the aqueous cleavage of the Si-O bond of Si(OH)3-OSi(OH)2F (a cluster model of SiO2) by H3PO4, 3 further explicit waters, etchant at 1 mol/L, associative path by r²SCAN-D4/SMD//B3LYP-D4 (remark: this method missed its lab check) → relative Gibbs energy of the pre-reactive complex (25 °C, separated reactants as zero) -6.7 kJ mol⁻¹, free energy of TS1 with respect to the isolated reactants at 25 °C (Si–O formation with 2 H transfers) 52.2 kJ mol⁻¹, ΔG(INT1, adduct) at 25 °C relative to separated reactants 28.2 kJ mol⁻¹, ΔG(separated reactants → adduct Int2) at 25 °C 43.7 kJ mol⁻¹, relative Gibbs energy of TS3 (Si-O scission and H transfer, 25 °C, separated reactants = 0) 59.2 kJ mol⁻¹, ΔG(separated reactants → product complex) at 25 °C 9.8 kJ mol⁻¹
aqueous oxidation of the Si-Si bond of SiF-Si at a corner of a ten-atom cage cut from silicon and capped with H, as on a (111) face (a cluster model of silicon) by peracetic acid with HF, 3 further explicit waters, etchant at 1 mol/L, its parts already together, multistep oxidation by LC-ωPBE-D3(BJ)/SMD//B3LYP-D4 (remark: this method missed its lab check) → relative Gibbs energy of the pre-reactive complex (25 °C, separated reactants as zero) 19.9 kJ mol⁻¹, free energy of TS1 with respect to the isolated reactants at 25 °C (Si–O formation with 3 H transfers) 71.5 kJ mol⁻¹, G(adduct intermediate) − G(separated reactants) at 25 °C 67.9 kJ mol⁻¹, ΔG‡ of TS2 measured from the separated reactants at 25 °C (Si–O formation with Si–Si and O–O scission and 2 H transfers) 102.2 kJ mol⁻¹, ΔG(separated reactants → product complex) at 25 °C -476.2 kJ mol⁻¹
aqueous Ti-O scission with HF as the etching species (Ti(OH)3-OTi(OH)3 cluster for TiO2), no further explicit waters, etchant at 1 mol/L, a path on which the metal first binds the new group by ωB97M-V/SMD//B3LYP-D4 (remark: this method missed its lab check; includes the metal's uptake of water; the metal may hold too few waters; forms with a further bridge, which can be much lower, were left out) → relative Gibbs energy of the pre-reactive complex (25 °C, separated reactants as zero) -6.7 kJ mol⁻¹, ΔG‡(TS1) vs. separated reactants (Ti–F formation + H transfer, 25 °C) -0.9 kJ mol⁻¹, ΔG of the first intermediate (bond unbroken, new non-aqua ligand on the metal) vs. separated reactants at 25 °C -46.5 kJ mol⁻¹, Gibbs energy ΔG at 25 °C of transition state 2 (2 hydrogen transfers) referenced to infinitely separated reactants 23.9 kJ mol⁻¹, relative free energy of the bond-intact second intermediate bearing a new non-aqua ligand on the metal (25 °C, sum of isolated reactants set to zero) -13.3 kJ mol⁻¹, ΔG‡ for Ti-O bond cleavage via TS3 measured from the separated reactants at 25 °C -3.6 kJ mol⁻¹
aqueous W-O scission with HBr as the etching species (WO2(OH)-OWO2OH cluster for WO3), 3 further explicit waters, etchant at 1 mol/L, its parts already together, a path on which the metal first binds the new group by r²SCAN-D4/SMD//B3LYP-D4 (remark: this method missed its lab check; includes the metal's uptake of water; the metal may hold too few waters; forms with a further bridge, which can be much lower, were left out) → relative Gibbs energy of the pre-reactive complex (25 °C, separated reactants as zero) -17.3 kJ mol⁻¹, ΔG‡(TS1) vs. separated reactants (W–Br formation, 25 °C) -10.9 kJ mol⁻¹, ΔG of the first intermediate (bond unbroken, new non-aqua ligand on the metal) vs. separated reactants at 25 °C -33.4 kJ mol⁻¹, Gibbs energy ΔG at 25 °C of transition state 2 (2 hydrogen transfers) referenced to infinitely separated reactants 15.6 kJ mol⁻¹, relative free energy of the bond-intact second intermediate bearing a new non-aqua ligand on the metal (25 °C, sum of isolated reactants set to zero) -8.3 kJ mol⁻¹, ΔG‡ for W-O bond cleavage via TS3 measured from the separated reactants at 25 °C 16.3 kJ mol⁻¹